DFT results

Q: What does rev-vdW-DF2 give for Hf(CH3O)* on Si-terminated HfSi(210) (cell axes b < c < a)?
A: The minimum bond length from adsorbed-species hafnium to surface silicon is 2.50 Å, the d_min(Hf_ads-Hf_surf) is 3.06 Å, the minimum bond length from adsorbed-species oxygen to surface hafnium is 2.22 Å, the C–H bond distance in the adsorbate is 1.10 Å, the Hf–O bond distance in the adsorbate is 2.05 Å and the C–O bond distance in the adsorbate is 1.43 Å.